{"formula": "SrAlF5 (strontium aluminum fluoride)", "sg": "C2/c", "xc": "DFT-r2SCAN", "volumetric mass density [g/cm^3]": 3.42, "energy relative to the most stable decomposition products [meV per atom]": 46, "cohesive energy of the solid [eV atom⁻¹]": 5.41}
{"formula": "Co2CsS2", "sg": "I4/mmm", "xc": "DFT-r2SCAN", "formation energy [eV atom⁻¹]": -0.72}
{"formula": "Be5Ni4Ti3", "sg": "C2/m", "xc": "DFT-r2SCAN", "volumetric mass density [g/cm^3]": 5.40, "cohesive energy of the solid [eV atom⁻¹]": 4.67, "Fermi-level density of states [per eV per atom]": 0.72}
{"formula": "InTaRh2", "sg": "Fm-3m", "xc": "DFT-r2SCAN", "magnetization M [Bohr magnetons per atom]": 0.00}
{"formula": "TaSrLi3O5", "sg": "P-1", "xc": "DFT-r2SCAN", "formation energy [eV atom⁻¹]": -2.72}
{"formula": "CrIBr2", "sg": "P-1", "xc": "DFT-HSE06", "theoretical bandgap energy [eV]": 2.41}
{"formula": "TaInCa2O6", "sg": "I4/m", "xc": "DFT-HSE06", "theoretical direct band gap [eV]": 5.72}
{"formula": "Al2SmCeO6", "sg": "Pmc21", "xc": "DFT-PBE", "formation energy [eV atom⁻¹]": -3.21}